We ran DFT-r2SCAN on Ba5Si3F [I4/mcm] and found that its resistivity times mean free path along worst axis is 122 ×10⁻¹⁶ Ω m².
When NbRh2Au [P4/mmm, no. 123] is calculated with DFT-r2SCAN, the resistivity times mean free path along worst axis is 29.1 ×10⁻¹⁶ Ω m².